| Compound | Space group | Case | Theory | Result |
|---|---|---|---|---|
| Hg3PbSeTe3 | P4/mmm | - | MACE-MPA-0 (machine-learned potential) | C44 11.21 GPa |
| CSi3 | P-4m2 | at 9 GPa | DFT-PBE | lowest zone-center optical phonon frequency (negative if imaginary) 171.5 cm⁻¹ |